Crystal, Space group, Case, Functional, Remark, Result
gaseous FeF2(CO), -, name: carbonyldifluoroiron, ωB97M-V without VV10//ωB97X-D3(BJ), -, electric dipole moment 2.60 D
"indium gallium oxide (amorphous, 3 In per 1 Ga)", -, "O atom (bonded to 4 In at 2.06 to 2.54 Å), non-defective cell, melt-quench realization 3", r2SCAN, such values missed their lab check; a learned potential made the glass, ¹⁷O quadrupolar coupling constant C_Q 1.88 MHz; electric field gradient asymmetry parameter 0.22
"(OH + H)/Si₀.₅Ge₀.₅(100) (Si–OH and Ge–H on each dimer, alternate sides of the row)", -, "C atom (in C5H8O2; bonded to H and 2 C) of reacted acetylacetone (enol) (inserted into a surface Ge-Si bond), adsorbed at a surface density of 0.82 × 10¹⁴ per cm²", PBEsol ΔSCF on r²SCAN+rVV10 geometries, not checked against measurements; one random arrangement of the alloy; other products may be lower, C 1s binding energy shift relative to C bonded to H and 2 C in gas-phase acetylacetone -1.62 eV
D513 Ni2Al3(11-20) / 7 atomic planes of Ta-terminated rock-salt TaN(111) / D513 Ni2Al3(11-20) junction, -, "listed bottom to top, 4:16:4 surface-cell match, strain ≤ 2.1%, close-packed rows parallel", RPBE, the same calculation in r2SCAN missed its lab check; an idealized interface, Wad (TaN/upper Ni₂Al₃) 3.40 J/m^2
amorphous Ga2O3, -, "O atom (bonded to 4 Ga; 3.74 Å from the defect) at an O vacancy holding two H (charge +2; as one H on metal and a hydroxyl; the missing O was bonded to 3 Ga; nearest metals Ga at 1.8 Å, Ga at 1.8 Å, Ga at 2.6 Å, Ga at 3.1 Å and Ga at 3.5 Å)", r2SCAN, "not checked against measurements; a learned potential made the glass; without the cell's charged background, about 0.2 eV higher per unit of positive charge; with the core hole its sign may differ", "initial-state O 1s core-level shift (CLS) from the mean O binding energy in the defect-free film -0.14 eV; O 1s binding energy shift in the initial-state approximation, relative to the same atom without the defect 0.29 eV"
amorphous In-Ga-Zn oxide (In:Ga:Zn = 10:1:1), -, "O atom (neighbours In at 2.06 Å (which has 4 O), In at 2.20 Å (6 O), In at 2.20 Å (6 O), In at 2.42 Å (5 O); 2.83 Å from the defect) at an O vacancy (charge 0; the missing O was bonded to 2 In and 1 Ga; nearest metals Ga at 1.8 Å, In at 2.1 Å, In at 2.6 Å, In at 3.1 Å and In at 3.2 Å), 1 eV broadening, energy scale calibrated to ZnO's measured peak", r²SCAN with a full core hole, such values missed their lab check; a learned potential made the glass; it may ionize in a larger cell, O K-edge absorption threshold (taken at a cross-section of 0.25 Mb) 531.29 eV; normalized first moment of the O K-edge XAS spectrum over 528–548 eV 538.15 eV; location of the 1st of 3 maxima in the O K-edge absorption cross-section 533.5 eV; position of the 2nd of 3 oxygen K-edge absorption peaks 539.0 eV; O K-edge absorption peak energy (3rd of 3 peaks) 541.8 eV
"a-InGaZnO₄ (low density, 4.75 g/cc)", -, "O atom (bonded to 1 In, 1 Ga and 1 Zn; 3.46 Å from the defect) at an O vacancy holding two H (charge +2; as one H on metal and a hydroxyl; the missing O was bonded to 1 In and 3 Zn; nearest metals Zn at 1.9 Å, In at 1.9 Å, Zn at 2.0 Å, Zn at 3.1 Å and Zn at 3.2 Å)", r2SCAN, "not checked against measurements; a learned potential made the glass; without the cell's charged background, about 0.2 eV higher per unit of positive charge; with the core hole its sign may differ", "initial-state O 1s core-level shift (CLS) from the mean O binding energy in the defect-free film 0.34 eV; O 1s binding energy shift in the initial-state approximation, relative to the same atom without the defect 0.27 eV"
rhombohedral B₁₃C₂, #166, -, RPBE//rev-vdW-DF2, not checked against measurements, harmonic formation enthalpy at 298 K -0.081 eV/atom
3C-carborundum, -, "Si monovacancy (VSi), μ_tot(q = 0) = 0 μB, μ_tot(q = -1) = 1 μB, q = -1 in a metastable atomic configuration", r2SCAN, the spin is unsure; may be a broken-symmetry spin state; this method missed its lab check, acceptor level (0/-1) above Ev 1.17 eV; acceptor level (0/-1) below Ec 0.55 eV
2H-tungsten(IV) selenide, -, Li substituting for W (LiW), DD-RSH-CAM, -, lowest stable defect charge state -2 e
the gas-phase reaction HfCpCl3 + Si(OH)(NH2)3 → Hf(OSi(NH2)3)Cl3 + CpH, -, second reactant: a molecular model of a silanol on nitride; surface modeled: silicon nitride, ωB97X-D3(BJ), "another of the model's groups binds in the highest saddle, which may lie too low", "singlet TS entropy relative to isolated reactants (T = 298 K, p = 1 bar) -221.8 J/(mol K); change in zero-point energy on going from the free reactants to the singlet transition state -7.6 kJ mol⁻¹"
Mo(110) with half a monolayer of O adsorbed at three-fold hollows in a (2×1) pattern, -, "surface Mo atom (bonded to 2 O and 10 Mo, and to O and C of the adsorbate; 1.1 Å below the adsorbate-free surface's top heavy atom) beside reacted tricarbonyl(2,3-dimethylbutadiene)ruthenium (split into C8H10O2Ru (on Mo and O) and CO (on Mo)), adsorbed at a surface density of 0.89 × 10¹⁴ per cm²", RPBE ΔSCF on r²SCAN+rVV10 geometries, "its lab check passed, but had no case like this; other products may be lower", "Mo 3d5/2 BE (vs. EF, one-point calibration to experiment) 228.37 eV; binding energy offset of the molybdenum 3d5/2 photoemission peak from the substrate's own peak 0.47 eV"
Pca2_1 HfO₂ (001) slab in vacuum (6 cation layers), -, "polar axis along c, uptake of 3 H₂O per face per 26 Å² cell, face polarity as cut", HSE06 on r²SCAN+rVV10 geometries, "the same calculation in r2SCAN+rVV10 missed its lab check; the film left that phase as it relaxed, and what it became depends on the search; rough, as the bare film leaves this phase", "average adsorption energy E_ads per H₂O molecule, referenced to the clean slab (negative if favourable) -0.896 eV"
gas-phase dissociative ionization e⁻ + ZnCl(hmds) → Zn(hmds)⁺ + Cl + 2 e⁻, -, hmds: bis(trimethylsilyl)amido, ωB97M-V//ωB97X-D3(BJ), not checked against measurements, thermodynamic threshold energy at 0 K 11.95 eV
reaction Al(CH3CH(CH2)CH3)3* → Al(CH3CH(CH2)CH3)2* + CH3CH(CH2)CH3* on Al/Ni-terminated NiAl(110) precovered with 1.8 (Cp) per nm², -, 1.64 nm² surface supercell, harmonic transition-state theory on optB88-vdW//rev-vdW-DF2, "the same calculation in rev-vdW-DF2 missed its lab check on clean surfaces' barriers; the saddle has no imaginary mode on a rigid slab; getting through the layer probably has a higher barrier; may be too fast, as any rise to the separated fragments isn't counted", "log10 of the reactive sticking coefficient at 300 °C, neglecting site blocking by the layer 0.0"
K, Cmcm, "r2SCAN structure, axes a < b < c", LAK + Boltzmann transport with a constant mean free path, the same calculation in r2SCAN missed its lab check; in the main functional it relaxed into a higher symmetry, single-band carrier concentration at 295 K from the absolute value of the mean RH 1.29 ×10²² cm⁻³; Hall mobility per nm of mean free path at 295 K 2.11 cm² V⁻¹ s⁻¹
zinc-blende GaAs, F-43m, "Ag on Ga's site, charge -2", HSE06 (partly with r²SCAN force constants) + T-matrix, not checked against measurements; the defect's scattering is probably a little low; a weak resonance can come from the cell's size, phonon-scattering resonance frequency f_res 1.6 THz
W(OH)F₄* + H* -> WF₄* + H₂O* on W (110), -, -, rev-vdW-DF2, "the saddle is only one stage's, and another may be higher; DFT didn't follow the whole path", "r(W···O) of the scissile bond in the transition structure 2.13 Å; O-H bond length in the transition state (forming bond) 1.17 Å; abs(ν_imag) at the TS, rigid slab 975 cm⁻¹; net QTAIM charge on the adsorbate in the transition state -1.09 e; ΔZPE‡ (forward) -0.05 eV"
BHCl₂ adsorbed on the Ir(111) surface, -, -, optB88-vdW//rev-vdW-DF2, "the same calculation in rev-vdW-DF2 missed its lab check on binding energies; some starts fell apart, so it may be short-lived", free energy of adsorption with harmonic vibrational contributions at 200 °C and 10 Pa 0.06 eV; free energy of adsorption with harmonic vibrational contributions at 300 °C and 10 Pa 0.32 eV; free energy of adsorption with harmonic vibrational contributions at 400 °C and 10 Pa 0.58 eV
adsorbate-free Rh(111), -, "Cl atom (in Cl5W; bonded to W, and to Rh of the surface; one of 3 alike) of reacted WCl6 (split into Cl5W (on Rh) and Cl (on Rh)), adsorbed at a surface density of 1.01 × 10¹⁴ per cm²", r²SCAN on r²SCAN+rVV10 geometries, other products may be lower, "Q_Bader of Cl (ground state) -0.44 e; QTAIM charge of Cl in the presence of the core hole, including the hole's charge 0.00 e; Bader electrons gained by the adsorbate upon core-hole creation (overestimates the charge transfer) 0.78; full span of initial-state Cl 2p3/2 XPS shifts within the set of like atoms (highest − lowest) 0.33 eV"
gas-phase dissociation Ge(SiMe3)Cl3⁺ → GeCl3 + SiMe3⁺, -, -, ωB97M-V//ωB97X-D3(BJ), not checked against measurements, reaction energy for dissociation at 0 K 0.39 eV
Pt(acac) adsorbed on Pt(111), -, acac: acetylacetonate, RPBE//rev-vdW-DF2, the same calculation in rev-vdW-DF2 missed its lab check, "formation energy referenced to solid Pt and gas-phase CH₄, H₂O and H₂ 6.85 eV"
the gas-phase ligand exchange AlH(CH3)2 + SiH2I2 → AlH(CH3)I + SiH2ICH3, -, -, transition-state theory with Eckart tunneling on PW6B95-D3(BJ)//ωB97X-D3(BJ), not checked against measurements, log10 k_HPL at 100 °C (k in cm³/molecule/s) -24.6; log10 k_HPL at 200 °C (k in cm³/molecule/s) -22.7; log10 k_HPL at 300 °C (k in cm³/molecule/s) -21.3; log10 k_HPL at 400 °C (k in cm³/molecule/s) -20.4
"one zinc atom on an unsupported, defect-free monolayer of 1T-SnS₂", -, -, HSE06+rVV10 on r²SCAN+rVV10 geometries, the same calculation in r2SCAN+rVV10 missed its lab check; may not be converged, "energy of the transition state for crossing the sheet, with the free atom as zero 2.66 eV"